First-principles data

According to r2SCAN ΔSCF on r2SCAN+rVV10 geometries, a surface Al atom (bonded to 3 O, and to O of the adsorbate; 0.6 Å below the adsorbate-free surface's top heavy atom) beside reacted EtOH (split into C2H5O (on Al) and H (on O)) on bare amorphous Al2O3 (coverage 0.90 per nm²) (remark: one small patch, and a learned potential made the glass; other products may be lower) has a binding energy offset of the aluminum 2p3/2 photoemission peak from the substrate's own peak of -0.05 eV, an initial-state contribution to the Al 2p3/2 core-level shift relative to the substrate peak of -0.34 eV and a ΔBE_final(Al 2p3/2) vs. substrate peak of 0.29 eV.